{"formula": "La3N3P2Zn2", "sg": "I4/mmm", "xc": "optB88-vdW", "remark": "doubtful: it includes the strain energy of another functional's geometry", "ΔEf [eV atom⁻¹]": -0.95}